{"compound": "AgBaPdSr", "space_group": "F-43m", "method": "HISS", "calculated energy band gap [eV]": 0.00}
{"compound": "MoRu5", "space_group": "P-62m", "method": "r²SCAN+rVV10", "near-Fermi-level density of states (DOS, window half-width ≈ 0.2 eV) [states/eV per atom]": 0.743}